Relaxed structures from a DFT study of these cases:
- tricarbonyl(trimethylenemethane)ruthenium adsorbed on a full inhibitor layer of butanethiol (bound by BuSH + OH* → C4H9S* + H2O; 5.8 per nm²) on hydroxylated hexagonal La2O3(0001), with 10.0 OH per nm²
- the reaction Ru(tmm)(CO)3 → RuC7H6O3* (in which the surface's O-H bond parts; Ru(tmm)(CO)3 = tricarbonyl(trimethylenemethane)ruthenium) at a full inhibitor layer of butanethiol (bound by BuSH + OH* → C4H9S* + H2O; 5.8 per nm²) on hydroxylated hexagonal La2O3(0001), with 10.0 OH per nm²
- the reaction [C4H9S]* + Ru(tmm)(CO)3 → [C4H9S]Ru(tmm)(CO)2* + CO (Ru(tmm)(CO)3 = tricarbonyl(trimethylenemethane)ruthenium) at a full inhibitor layer of butanethiol (bound by BuSH + OH* → C4H9S* + H2O; 5.8 per nm²) on hydroxylated hexagonal La2O3(0001), with 10.0 OH per nm²
- the reaction Ru(tmm)(CO)3 → Ru(tmm)(CO)2* + CO (Ru(tmm)(CO)3 = tricarbonyl(trimethylenemethane)ruthenium) at a full inhibitor layer of butanethiol (bound by BuSH + OH* → C4H9S* + H2O; 5.8 per nm²) on hydroxylated hexagonal La2O3(0001), with 10.0 OH per nm²
- tricarbonyl(trimethylenemethane)ruthenium adsorbed on a full inhibitor layer of butanethiol (bound by BuSH + OH* → C4H9S* + H2O; 5.8 per nm²), less one molecule per cell, on hydroxylated hexagonal La2O3(0001), with 10.0 OH per nm²
- the reaction Ru(tmm)(CO)3 → RuC7H6O3* (in which the surface's O-H bond parts; Ru(tmm)(CO)3 = tricarbonyl(trimethylenemethane)ruthenium) at a full inhibitor layer of butanethiol (bound by BuSH + OH* → C4H9S* + H2O; 5.8 per nm²), less one molecule per cell, on hydroxylated hexagonal La2O3(0001), with 10.0 OH per nm²
- the reaction [C4H9S]* + Ru(tmm)(CO)3 → [C4H9S]Ru(tmm)(CO)2* + CO (Ru(tmm)(CO)3 = tricarbonyl(trimethylenemethane)ruthenium) at a full inhibitor layer of butanethiol (bound by BuSH + OH* → C4H9S* + H2O; 5.8 per nm²), less one molecule per cell, on hydroxylated hexagonal La2O3(0001), with 10.0 OH per nm²
- the reaction Ru(tmm)(CO)3 → Ru(tmm)(CO)2* + CO (Ru(tmm)(CO)3 = tricarbonyl(trimethylenemethane)ruthenium) at a full inhibitor layer of butanethiol (bound by BuSH + OH* → C4H9S* + H2O; 5.8 per nm²), less one molecule per cell, on hydroxylated hexagonal La2O3(0001), with 10.0 OH per nm²

They can include metastable forms and reference structures, such as a clean host or a free molecule. Learned potentials proposed many of the starting structures, and made any amorphous part.

A slab (C31H66La36O57RuS6), relaxed in r2SCAN+rVV10 with the first 45 atoms held:
197
Lattice="11.7859 0 0 -5.893 10.2069 0 0 0 35" pbc="T T F"
O 1.963 1.134 6
O 5.891 1.134 6
O 9.82 1.134 6
O -0.001 4.536 6
O 3.927 4.536 6
O 7.856 4.536 6
O -1.966 7.938 6
O 1.963 7.938 6
O 5.891 7.938 6
La -0.001 2.267 6.603
La 3.928 2.267 6.603
La 7.856 2.267 6.603
La -1.965 5.67 6.603
La 1.963 5.67 6.603
La 5.892 5.67 6.603
La -3.93 9.072 6.603
La -0.001 9.072 6.603
La 3.928 9.072 6.603
O 3.926 0 8.106
O 7.855 0 8.106
O 11.784 0 8.106
O 1.962 3.402 8.106
O 5.891 3.402 8.106
O 9.82 3.402 8.106
O -0.002 6.805 8.106
O 3.926 6.805 8.106
O 7.855 6.805 8.106
La 1.96 1.131 9.585
La 5.888 1.131 9.585
La 9.817 1.131 9.585
La -0.005 4.533 9.585
La 3.924 4.533 9.585
La 7.853 4.533 9.585
La -1.969 7.936 9.585
La 1.96 7.936 9.585
La 5.888 7.936 9.585
O -0.004 2.265 10.241
O 3.924 2.265 10.241
O 7.853 2.265 10.241
O -1.968 5.668 10.241
O 1.96 5.668 10.241
O 5.889 5.668 10.241
O -3.933 9.07 10.241
O -0.004 9.07 10.241
O 3.924 9.07 10.241
O 5.901 1.054 12.025
O 1.893 1.176 12.028
O 9.87 1.16 12.031
O 5.882 7.903 11.96
O 3.97 4.59 12.067
O 7.809 4.57 12.08
O -1.921 7.911 12.116
O 1.911 7.889 12.116
O 0.006 4.562 12.298
La 3.903 2.243 12.661
La 7.883 2.237 12.678
La -2.044 5.652 12.748
La 5.895 5.748 12.713
La -3.998 9.106 12.722
La 0.002 9.077 12.664
La 3.972 9.089 12.742
La -0.015 2.21 12.831
La 2.047 5.644 12.772
O 5.875 2.884 14.077
O 5.862 9.926 14.068
O 3.686 0.225 14.345
O 2.508 3.307 14.317
O 9.364 3.277 14.297
O -4.003 7.189 14.283
O 3.976 7.158 14.337
O 8.118 0.162 14.418
H 5.903 3.682 14.657
O -1.679 5.899 15.135
O 0.031 8.659 15.058
O 5.927 5.235 15.244
O 1.663 5.883 15.231
O 0.034 2.297 15.421
La 5.861 0.843 15.641
La 5.911 7.798 15.694
La 9.746 1.321 15.797
La 2.135 1.391 15.814
La 3.735 4.739 15.821
La 8.122 4.703 15.792
La 2.068 8.048 15.947
La -2.099 8.107 15.858
La -0.029 4.58 16.041
O 7.518 2.488 16.395
O 4.336 2.502 16.52
O 4.208 9.282 16.625
O -4.315 9.409 16.644
H 7.538 2.232 17.334
O -1.674 10.084 17.277
H 4.271 2.303 17.462
H -4.047 9.333 17.567
H 4.061 9.277 17.582
S -0.068 7.018 17.804
S 7.965 6.589 17.887
S 7.538 0.111 18.039
S -1.74 3.3 18.045
S 1.915 3.629 18.022
S 4.184 6.717 18.01
H -1.117 9.871 18.036
H 4.621 4.315 18.193
H 0.687 1.562 18.322
H 2.44 1.316 18.624
C 1.587 1.999 18.781
C 4.864 5.21 18.784
H 5.952 5.308 18.75
H 8.112 2.472 19.209
H 6.654 8.038 19.28
C 8.822 3.286 19.401
H 8.283 4.237 19.376
H -1.386 5.917 19.44
C -4.146 7.574 19.394
C -0.595 6.669 19.515
H -3.39 8.366 19.454
H 0.617 8.976 19.743
C 1.287 9.838 19.76
H -1.043 7.582 19.925
H 4.434 2.792 20.049
H 3.042 8.642 20.045
H 0.853 5.194 20.052
H 6.653 0.465 20.235
H 3.298 4.943 20.236
C 4.391 4.93 20.2
C 1.347 2.145 20.274
H 1.397 6.832 20.326
H 9.158 0.138 20.42
H 0.514 2.838 20.422
H 5.99 3.504 20.42
C 0.524 6.173 20.412
C 2.563 9.508 20.517
H 0.13 0.389 20.56
H 6.963 5.906 20.564
H 1.854 0.106 20.723
H 10.04 2.134 20.746
H 2.23 2.609 20.727
C 4.92 3.571 20.653
C 7.667 6.738 20.665
C 9.47 3.07 20.759
H -3.127 6.292 20.793
H -1.588 3.868 20.945
H 4.747 5.723 20.87
C 1.057 0.819 20.961
H 7.707 2.246 21.676
H 6.347 8.062 21.725
O -1.484 9.744 21.828
C 8.441 3.034 21.885
H 7.88 3.975 21.892
H -0.847 5.512 21.942
C 0.085 6.087 21.87
C 7.305 7.559 21.897
H -3.741 8.352 22.036
C 2.312 9.218 21.991
C 4.708 3.285 22.132
H 1.549 8.436 22.073
H -0.163 7.094 22.229
H 3.975 7.861 22.263
H 5.059 2.284 22.395
H 3.652 3.355 22.406
H 1.353 4.429 22.43
C 0.953 0.984 22.469
H 1.89 10.106 22.479
H 4.358 9.545 22.624
H 0.168 1.697 22.733
H 2.087 6.007 22.704
C 3.581 8.779 22.708
H 5.255 3.997 22.755
C 1.146 5.451 22.758
H 1.893 1.366 22.879
H 0.73 0.04 22.97
C -1.435 9.695 22.973
H 6.436 5.951 23.063
C 7.219 6.708 23.156
H 9.566 1.827 23.293
C 9.069 2.799 23.251
H 8.161 6.184 23.34
H -1.965 3.563 23.473
H 0.84 5.409 23.806
H 3.413 8.591 23.771
H 8.32 2.827 24.046
H 6.995 7.314 24.037
H -1.26 6.825 24.235
H 0.915 7.989 24.165
Ru -1.332 9.606 24.882
C 5.249 1.168 25.132
C -1.497 7.381 25.133
C 0.627 8.524 25.06
O 5.692 2.207 25.316
C -3.165 9.988 25.275
H 1.403 9.11 25.537
O -4.253 10.166 25.58
H -2.385 7.067 25.667
C -0.436 8.003 25.862
C -0.853 8.847 26.937
H -1.726 8.566 27.512
H -0.108 9.437 27.457

A slab (C31H66La36O57RuS6), relaxed in r2SCAN+rVV10 with the first 45 atoms held:
197
Lattice="11.7859 0 0 -5.893 10.2069 0 0 0 35" pbc="T T F"
O 1.963 1.134 6
O 5.891 1.134 6
O 9.82 1.134 6
O -0.001 4.536 6
O 3.927 4.536 6
O 7.856 4.536 6
O -1.966 7.938 6
O 1.963 7.938 6
O 5.891 7.938 6
La -0.001 2.267 6.603
La 3.928 2.267 6.603
La 7.856 2.267 6.603
La -1.965 5.67 6.603
La 1.963 5.67 6.603
La 5.892 5.67 6.603
La -3.93 9.072 6.603
La -0.001 9.072 6.603
La 3.928 9.072 6.603
O 3.926 0 8.106
O 7.855 0 8.106
O 11.784 0 8.106
O 1.962 3.402 8.106
O 5.891 3.402 8.106
O 9.82 3.402 8.106
O -0.002 6.805 8.106
O 3.926 6.805 8.106
O 7.855 6.805 8.106
La 1.96 1.131 9.585
La 5.888 1.131 9.585
La 9.817 1.131 9.585
La -0.005 4.533 9.585
La 3.924 4.533 9.585
La 7.853 4.533 9.585
La -1.969 7.936 9.585
La 1.96 7.936 9.585
La 5.888 7.936 9.585
O -0.004 2.265 10.241
O 3.924 2.265 10.241
O 7.853 2.265 10.241
O -1.968 5.668 10.241
O 1.96 5.668 10.241
O 5.889 5.668 10.241
O -3.933 9.07 10.241
O -0.004 9.07 10.241
O 3.924 9.07 10.241
O 5.898 1.059 12.022
O 1.893 1.178 12.03
O 9.872 1.162 12.03
O 5.882 7.903 11.958
O 3.968 4.591 12.074
O 7.808 4.566 12.082
O -1.917 7.912 12.114
O 1.913 7.892 12.118
O 0.001 4.556 12.313
La 3.9 2.244 12.665
La 7.884 2.231 12.684
La -2.048 5.658 12.743
La 5.897 5.75 12.709
La -3.994 9.106 12.717
La 0.004 9.083 12.661
La 3.975 9.094 12.741
La -0.017 2.198 12.847
La 2.041 5.643 12.773
O 5.876 2.867 14.093
O 5.884 9.916 14.056
O 3.69 0.237 14.349
O 2.489 3.309 14.323
O 9.334 3.266 14.331
O -4 7.173 14.266
O 3.974 7.182 14.347
O 8.124 0.179 14.418
H 5.897 3.672 14.663
O 0.037 8.673 15.047
O -1.674 5.901 15.124
O 5.916 5.235 15.233
O 1.666 5.899 15.228
O 0.01 2.276 15.443
La 5.851 0.845 15.659
La 5.922 7.8 15.677
La 2.123 1.394 15.82
La 3.728 4.745 15.825
La 8.116 4.713 15.782
La 9.697 1.322 15.861
La -2.086 8.105 15.85
La 2.074 8.07 15.933
La -0.029 4.571 16.025
O 4.318 2.505 16.532
O 7.469 2.511 16.461
O 4.215 9.272 16.649
O -4.311 9.41 16.642
O -1.683 10.062 17.285
H 7.499 2.376 17.421
H 4.26 2.33 17.479
H 4.179 9.198 17.612
H -4.009 9.343 17.555
S -0.042 7 17.761
S 7.971 6.602 17.875
S -1.743 3.347 18.048
S 1.914 3.667 18.02
S 4.227 6.721 18.004
H -1.099 9.931 18.043
S 7.528 0.221 18.073
H 4.598 4.319 18.254
H 0.718 1.594 18.383
H 2.483 1.358 18.608
C 1.635 2.039 18.799
C 4.882 5.221 18.813
H 5.972 5.291 18.762
H 2.231 8.317 19.095
H 6.675 8.1 19.231
H 8.18 2.568 19.355
H 8.355 4.339 19.428
C -4.131 7.628 19.357
H -3.365 8.411 19.4
C 8.896 3.39 19.47
H -1.477 6.203 19.459
C -0.573 6.816 19.494
C 1.867 9.277 19.469
H -0.858 7.805 19.869
H 0.891 9.092 19.923
H 3.773 10.111 20.028
H 0.592 5.132 20.106
H 4.601 2.874 20.222
C 4.416 5.016 20.243
C 1.469 2.198 20.301
H 3.322 4.992 20.272
H 1.439 6.649 20.257
C 0.462 6.177 20.403
H 0.62 2.861 20.485
C 2.833 9.814 20.512
H 6.97 5.983 20.552
C 7.673 6.816 20.643
H 0.346 0.398 20.677
H 2.354 2.704 20.698
H 6.075 3.707 20.657
H 2.087 0.195 20.757
H 10.149 2.285 20.823
C 9.627 3.249 20.796
C 4.989 3.719 20.807
H -3.122 6.373 20.785
H -1.387 4.022 20.866
H 4.736 5.866 20.858
H 8.315 0.519 20.963
C 1.272 0.875 21.024
H 3.617 7.914 21.115
C 3.113 8.767 21.584
H 6.336 8.138 21.676
O -1.403 9.901 21.724
H 7.914 2.586 21.927
H 8.155 4.316 21.945
C 0.064 6.276 21.872
C 7.302 7.655 21.858
C 8.687 3.361 21.993
H -0.952 5.884 22.009
H 2.158 8.377 21.957
H -3.754 8.461 21.977
H 0.013 7.332 22.165
C 4.674 3.515 22.281
H 4.883 9.728 22.377
C 1.239 1.072 22.533
H 3.595 3.509 22.46
H 1.057 4.465 22.531
H 5.083 2.574 22.653
H 2.048 5.915 22.67
C 3.947 9.301 22.739
H 0.404 1.712 22.828
C 1.03 5.529 22.783
H 2.157 1.56 22.867
H 5.095 4.321 22.888
C -1.283 9.955 22.863
H 6.514 6.013 23.028
H 1.145 0.127 23.074
C 7.232 6.83 23.134
C 9.426 3.252 23.32
H 3.421 10.091 23.28
H 9.882 2.266 23.437
H -1.558 3.993 23.38
H -3.583 6.387 23.374
H 4.194 8.516 23.459
H 7.327 0.885 23.575
H 0.752 5.616 23.836
H 1.334 8.632 23.881
H 6.925 7.435 23.988
H 8.76 3.415 24.169
C 6.863 0.993 24.547
Ru -0.967 10.104 24.744
C 0.862 8.805 24.839
H 6.839 1.997 24.952
C 3.829 1.432 25.065
O 3.215 2.368 25.297
C -2.212 8.797 25.381
H 0.747 7.936 25.475
C 0.989 10.091 25.451
O -2.911 8.006 25.821
C 6.108 0.065 26.64
H 6.069 1.048 27.092
H 0.09 9.432 27.312

A slab (C31H66La36O57RuS6), relaxed in r2SCAN+rVV10 with the first 45 atoms held:
197
Lattice="11.7859 0 0 -5.893 10.2069 0 0 0 35" pbc="T T F"
O 1.963 1.134 6
O 5.891 1.134 6
O 9.82 1.134 6
O -0.001 4.536 6
O 3.927 4.536 6
O 7.856 4.536 6
O -1.966 7.938 6
O 1.963 7.938 6
O 5.891 7.938 6
La -0.001 2.267 6.603
La 3.928 2.267 6.603
La 7.856 2.267 6.603
La -1.965 5.67 6.603
La 1.963 5.67 6.603
La 5.892 5.67 6.603
La -3.93 9.072 6.603
La -0.001 9.072 6.603
La 3.928 9.072 6.603
O 3.926 0 8.106
O 7.855 0 8.106
O 11.784 0 8.106
O 1.962 3.402 8.106
O 5.891 3.402 8.106
O 9.82 3.402 8.106
O -0.002 6.805 8.106
O 3.926 6.805 8.106
O 7.855 6.805 8.106
La 1.96 1.131 9.585
La 5.888 1.131 9.585
La 9.817 1.131 9.585
La -0.005 4.533 9.585
La 3.924 4.533 9.585
La 7.853 4.533 9.585
La -1.969 7.936 9.585
La 1.96 7.936 9.585
La 5.888 7.936 9.585
O -0.004 2.265 10.241
O 3.924 2.265 10.241
O 7.853 2.265 10.241
O -1.968 5.668 10.241
O 1.96 5.668 10.241
O 5.889 5.668 10.241
O -3.933 9.07 10.241
O -0.004 9.07 10.241
O 3.924 9.07 10.241
O 5.9 1.054 12.024
O 1.894 1.178 12.028
O 9.868 1.161 12.03
O 5.883 7.904 11.959
O 3.97 4.59 12.067
O 7.807 4.569 12.081
O -1.921 7.911 12.117
O 1.912 7.889 12.117
O 0.006 4.561 12.302
La 3.903 2.243 12.662
La 7.881 2.236 12.677
La -2.046 5.652 12.746
La 5.893 5.75 12.712
La -3.998 9.106 12.721
La 0.003 9.077 12.664
La 3.972 9.089 12.742
La -0.017 2.206 12.829
La 2.048 5.644 12.773
O 5.873 2.876 14.083
O 5.864 9.929 14.062
O 3.687 0.232 14.347
O 2.514 3.309 14.323
O 9.358 3.276 14.298
O -4.004 7.19 14.28
O 3.979 7.159 14.334
O 8.12 0.162 14.418
H 5.902 3.677 14.658
O -1.678 5.899 15.132
O 0.03 8.66 15.057
O 5.926 5.233 15.242
O 1.666 5.885 15.232
O 0.032 2.297 15.418
La 5.857 0.841 15.645
La 5.912 7.797 15.691
La 9.743 1.322 15.798
La 2.134 1.394 15.814
La 3.737 4.737 15.826
La 8.122 4.7 15.79
La 2.069 8.05 15.945
La -2.098 8.103 15.856
La -0.028 4.58 16.037
O 7.515 2.486 16.399
O 4.335 2.501 16.534
O 4.211 9.284 16.621
O -4.312 9.409 16.641
H 7.535 2.235 17.339
O -1.674 10.073 17.283
H 4.269 2.304 17.476
H -4.035 9.34 17.562
H 4.068 9.274 17.578
S -0.066 7.016 17.799
S 7.944 6.584 17.881
S 7.541 0.118 18.048
S -1.747 3.316 18.037
S 1.907 3.633 18.026
S 4.179 6.727 18.001
H -1.101 9.873 18.033
H 4.577 4.324 18.248
H 0.687 1.566 18.347
H 2.446 1.318 18.609
C 1.597 2.001 18.787
C 4.838 5.23 18.813
H 5.927 5.313 18.78
H 8.123 2.486 19.231
H 6.7 8.082 19.284
C 8.838 3.297 19.414
H 8.3 4.249 19.403
H -1.434 5.973 19.428
C -4.116 7.584 19.388
H -3.333 8.349 19.436
C -0.619 6.698 19.506
H 0.676 8.95 19.759
C 1.337 9.818 19.771
H -1.041 7.628 19.906
H 3.111 8.637 20.011
H 0.758 5.171 20.087
H 4.527 2.869 20.188
H 3.258 4.982 20.25
C 4.352 5.009 20.234
H 6.705 0.433 20.267
C 1.395 2.143 20.286
H 1.373 6.789 20.329
H 9.214 0.133 20.402
C 0.471 6.173 20.422
H 0.557 2.825 20.458
C 2.63 9.494 20.501
H 0.215 0.366 20.6
H 6.008 3.69 20.626
H 6.913 5.975 20.593
H 1.948 0.115 20.726
H 10.083 2.135 20.722
H 2.283 2.619 20.715
C 7.683 6.75 20.661
C 9.516 3.073 20.756
C 4.923 3.704 20.783
H -3.144 6.23 20.753
H -1.535 3.867 20.929
H 4.663 5.854 20.863
C 1.143 0.813 20.981
H 7.765 2.257 21.706
H 6.521 8.183 21.764
C 8.518 3.029 21.909
C 0.016 6.141 21.878
C -4.348 7.599 21.902
O -1.397 9.951 21.886
H 7.973 3.979 21.954
H -0.947 5.619 21.955
H -3.536 8.326 22.011
C 2.406 9.183 21.975
H 1.665 8.38 22.057
H -0.179 7.169 22.213
H 4.107 7.866 22.214
C 4.62 3.477 22.256
H 3.543 3.463 22.443
C 1.07 0.978 22.491
H 1.184 4.427 22.491
H 1.967 10.055 22.478
H 5.036 2.53 22.606
H 4.449 9.554 22.596
H 2.007 5.967 22.725
C 3.693 8.768 22.675
H 0.264 1.66 22.774
C 1.035 5.468 22.789
H 2.004 1.399 22.875
H 5.046 4.272 22.874
H 0.899 0.029 23
C -1.324 9.9 23.029
H 6.481 6.067 23.099
C 9.186 2.755 23.249
C 7.324 6.759 23.166
H 9.662 1.77 23.253
H 8.227 6.162 23.326
H -1.822 3.496 23.458
H 3.537 8.56 23.736
H 0.722 5.474 23.837
H 8.467 2.783 24.07
H 7.174 7.384 24.05
H 0.949 8.062 24.141
H -1.287 7.023 24.242
Ru -1.183 9.792 24.934
C 0.712 8.596 25.051
C 5.498 1.306 25.202
C -1.472 7.575 25.155
C 2.911 0.082 25.36
O 5.997 2.318 25.397
H 1.531 9.127 25.52
O 1.842 0.336 25.679
H -2.364 7.302 25.705
C -0.361 8.123 25.869
C -0.706 8.974 26.965
H 0.083 9.509 27.478
H -1.581 8.734 27.557

A slab (C24H60La36O54S6), relaxed in r2SCAN+rVV10 with the first 45 atoms held:
180
Lattice="11.7859 0 0 -5.893 10.2069 0 0 0 32.5" pbc="T T F"
O 1.963 1.134 6
O 5.891 1.134 6
O 9.82 1.134 6
O -0.001 4.536 6
O 3.927 4.536 6
O 7.856 4.536 6
O -1.966 7.938 6
O 1.963 7.938 6
O 5.891 7.938 6
La -0.001 2.267 6.603
La 3.928 2.267 6.603
La 7.856 2.267 6.603
La -1.965 5.67 6.603
La 1.963 5.67 6.603
La 5.892 5.67 6.603
La -3.93 9.072 6.603
La -0.001 9.072 6.603
La 3.928 9.072 6.603
O 3.926 0 8.106
O 7.855 0 8.106
O 11.784 0 8.106
O 1.962 3.402 8.106
O 5.891 3.402 8.106
O 9.82 3.402 8.106
O -0.002 6.805 8.106
O 3.926 6.805 8.106
O 7.855 6.805 8.106
La 1.96 1.131 9.585
La 5.888 1.131 9.585
La 9.817 1.131 9.585
La -0.005 4.533 9.585
La 3.924 4.533 9.585
La 7.853 4.533 9.585
La -1.969 7.936 9.585
La 1.96 7.936 9.585
La 5.888 7.936 9.585
O -0.004 2.265 10.241
O 3.924 2.265 10.241
O 7.853 2.265 10.241
O -1.968 5.668 10.241
O 1.96 5.668 10.241
O 5.889 5.668 10.241
O -3.933 9.07 10.241
O -0.004 9.07 10.241
O 3.924 9.07 10.241
O 5.898 1.055 12.028
O 1.893 1.177 12.031
O 9.87 1.162 12.033
O 5.882 7.907 11.961
O 3.97 4.59 12.069
O 7.809 4.57 12.083
O -1.921 7.912 12.119
O 1.91 7.889 12.117
O 0.007 4.563 12.305
La 3.903 2.245 12.663
La 7.883 2.237 12.678
La -2.043 5.652 12.748
La 5.894 5.749 12.711
La -3.998 9.107 12.721
La 0.002 9.078 12.664
La 3.971 9.09 12.74
La -0.015 2.209 12.836
La 2.048 5.646 12.775
O 5.878 2.886 14.085
O 5.859 9.925 14.074
O 2.508 3.306 14.329
O 9.367 3.274 14.3
O -4 7.191 14.286
O 3.974 7.16 14.337
O 3.686 0.234 14.351
O 8.115 0.162 14.423
H 5.903 3.691 14.657
O -1.678 5.896 15.138
O 0.027 8.661 15.061
O 5.927 5.234 15.242
O 1.666 5.885 15.238
O 0.035 2.297 15.43
La 5.856 0.846 15.646
La 5.909 7.802 15.691
La 9.745 1.32 15.799
La 2.137 1.394 15.827
La 3.739 4.74 15.828
La 8.123 4.701 15.789
La -2.101 8.106 15.856
La 2.067 8.053 15.949
La -0.025 4.58 16.043
O 7.517 2.484 16.403
O 4.339 2.506 16.539
O 4.202 9.285 16.633
O -4.317 9.412 16.648
H 7.541 2.235 17.344
O -1.683 10.08 17.287
H 4.27 2.314 17.482
H -4.048 9.328 17.569
H 4.067 9.273 17.59
S -0.07 7.016 17.805
S 7.943 6.59 17.881
S -1.746 3.299 18.041
S 1.912 3.636 18.036
S 4.187 6.726 17.999
H -1.095 9.879 18.026
S 7.522 0.112 18.058
H 4.591 4.325 18.246
H 0.694 1.571 18.377
H 2.449 1.329 18.651
C 1.601 2.013 18.817
C 4.852 5.233 18.808
H 5.941 5.317 18.77
H 8.107 2.488 19.223
H 6.702 8.078 19.302
C 8.827 3.294 19.408
H 8.296 4.249 19.391
H -1.397 5.921 19.433
C -4.106 7.591 19.39
H -3.333 8.367 19.42
C -0.613 6.678 19.512
H 0.647 8.956 19.777
C 1.321 9.814 19.785
H -1.074 7.59 19.907
H 3.061 8.585 20.028
H 0.826 5.213 20.094
H 4.478 2.873 20.19
C 4.377 5.015 20.233
H 6.709 0.439 20.286
C 1.389 2.178 20.313
H 3.284 5.013 20.262
H 9.222 0.082 20.363
C 0.492 6.198 20.435
H 1.365 6.855 20.353
H 0.543 2.853 20.467
C 2.616 9.468 20.504
H 0.235 0.389 20.646
H 6.002 3.644 20.574
H 6.948 5.998 20.629
H 10.052 2.125 20.729
H 2.267 2.675 20.738
H -3.102 6.228 20.718
C 7.731 6.762 20.664
H 1.968 0.167 20.8
C 9.494 3.068 20.755
C 4.924 3.694 20.768
H -1.55 3.855 20.929
H 4.713 5.85 20.86
C 1.149 0.858 21.032
H 7.731 2.277 21.697
H 6.619 8.184 21.834
C 8.489 3.042 21.902
H 7.954 3.997 21.937
H -0.91 5.566 21.948
C 0.028 6.132 21.887
C -4.234 7.615 21.914
H -3.426 8.354 21.967
C 2.42 9.212 21.993
H 1.655 8.441 22.134
H -0.214 7.142 22.24
H 4.082 7.846 22.239
C 4.663 3.488 22.253
C 1.047 1.049 22.539
H 3.596 3.55 22.479
H 1.251 4.457 22.502
H 4.493 9.535 22.537
H 2.032 10.119 22.473
H 5.024 2.516 22.595
H 2.021 6.024 22.737
C 3.713 8.781 22.672
H 0.23 1.731 22.79
H 5.165 4.256 22.847
C 1.067 5.493 22.799
H 1.969 1.481 22.935
H 0.869 0.107 23.059
C 9.143 2.768 23.249
H 6.721 6.054 23.167
C 7.539 6.779 23.186
H 9.619 1.784 23.258
H -3.313 6.221 23.297
H -1.87 3.511 23.466
H 3.58 8.625 23.744
H 0.749 5.492 23.843
H 8.416 2.794 24.063
H 7.413 7.401 24.074
